YMnBi2 (I4/mmm), +3% biaxial strain in the (100) plane
functional: DFT-PBE
net magnetic moment μ: 1.00 Bohr magnetons per atom

GaAl2As3 (I-4m2), +3% biaxial strain in the (110) plane
functional: SCAN
calculated band-gap energy: 1.30 eV

Si3GeAs4SeO (P1)
functional: PBEsol0
calculated minimum direct band gap: 1.899 eV

anatase TiO2 (I4_1/amd), -2% biaxial strain in the (001) plane
functional: r2SCAN+D3(BJ)
elastic strain energy: 8.636 meV atom⁻¹
half-trace of the in-plane stress tensor (compression negative): -5.990 GPa